HF attack on SiF3-H with Si–H cleavage in water, 3 added explicit waters, c(etchant) = 1 mol/L, along the associative path | DLPNO-CCSD(T)/CBS//B3LYP-D4 plus ωB97M-V/SMD solvation (remark: this method missed its lab check; in ωB97M-V/SMD it lies below a neighboring minimum, so is no barrier from that side) | Gibbs free energy of the first transition state (Si-F bond formation and 2 H transfers) relative to the separated reactants at 25 °C: 33.3 kJ/mol